Calculated properties

When Sn4SiGe5 [Imm2] (-2% biaxial strain in the (010) plane) is calculated with r2SCAN (remark: without LO-TO splitting), the maximum zone-center phonon frequency (no LO-TO splitting) is 358 cm-1.

We ran PBEsol on GaInZnS4 [I-4] (remark: without LO-TO splitting) and found that its maximum zone-center phonon frequency (no LO-TO splitting) is 358 cm-1.

When AlIn3Se6 [R3] is calculated with PBEsol (remark: without LO-TO splitting), the maximum zone-center phonon frequency (no LO-TO splitting) is 264 cm-1.

When B2 AlPd [Pm-3m] (+2.4% biaxial strain in the (001) plane, other dimensions held) is calculated with PET-MAD-S 1.6 (machine-learned potential) (remark: without LO-TO splitting), the maximum zone-center phonon frequency (no LO-TO splitting) is 211 cm-1.

When ZnPb3STe3 [R3m] is calculated with PET-OMAD-S (machine-learned potential) (remark: without LO-TO splitting), the maximum zone-center phonon frequency (no LO-TO splitting) is 319 cm-1.

We ran r2SCAN on Zr3TiBi2As2 [P3m1] (on the lattice of Zr3TiBi2P2) (remark: without LO-TO splitting) and found that its maximum zone-center phonon frequency (no LO-TO splitting) is 294 cm-1.

When OsScNaH6 [F-43m] (at 8 GPa) is calculated with LDA (remark: without LO-TO splitting), the maximum zone-center phonon frequency (no LO-TO splitting) is 2033 cm-1.

We ran HSE06 on Al4NbLa [F-43m] (on the lattice of ScNbAl4) (remark: without LO-TO splitting) and found that its maximum zone-center phonon frequency (no LO-TO splitting) is 519 cm-1.

We ran SevenNet-0 (machine-learned potential) on AuPtCa2P2 [P-6m2] (+4.5% biaxial strain in the (001) plane) (remark: without LO-TO splitting) and found that its maximum zone-center phonon frequency (no LO-TO splitting) is 298 cm-1.

When SnSi2Ge3 [P3m1] is calculated with PET-OMat-S (machine-learned potential) (remark: without LO-TO splitting), the maximum zone-center phonon frequency (no LO-TO splitting) is 423 cm-1.

When AlCu2Ta [P4/mmm] (on the lattice of TaRh2Al) is calculated with PET-OMat-S (machine-learned potential) (remark: without LO-TO splitting), the maximum zone-center phonon frequency (no LO-TO splitting) is 249 cm-1.

We ran HSE06 on AlFe2Mn [Fm-3m] (remark: not the ground state; doubtful; without LO-TO splitting) and found that its maximum zone-center phonon frequency (no LO-TO splitting) is 276 cm-1.

When MnNb3Ta2 [R-3m] is calculated with PBEsol (remark: without LO-TO splitting), the maximum zone-center phonon frequency (no LO-TO splitting) is 365 cm-1.

When MnRb2CsO4 [I-4] is calculated with PBEsol (remark: without LO-TO splitting), the maximum zone-center phonon frequency (no LO-TO splitting) is 783 cm-1.

When Ti2As3S [P4mm] is calculated with MACE-MPA-0 (machine-learned potential) (remark: without LO-TO splitting), the maximum zone-center phonon frequency (no LO-TO splitting) is 274 cm-1.

We ran r2SCAN on AlCuRuNb [F-43m] (remark: without LO-TO splitting) and found that its maximum zone-center phonon frequency (no LO-TO splitting) is 287 cm-1.